First-principles data

| Crystal | Symmetry | System | Method | Result |
|---|---|---|---|---|
| HfTiZrPd | P4mm | - | DFT-r2SCAN | resistivity at 300 K 45.0 μΩ cm |
| MoNbW$_2$C$_2$ | Pm | - | SevenNet-0 (machine-learned potential) | volume 13.0 Å³ per atom |
| Cu$_2$CdSiSeTe$_3$ | Cm | -1% uniaxial strain along [100] | r²SCAN+SOC | energy relative to the unstrained cell 0.544 meV/atom; uniaxial stress, positive in tension -0.656 GPa |
| CaLa$_2$Ru | R-3m | - | DFT-HSE06 | calculated band gap 0.00 eV |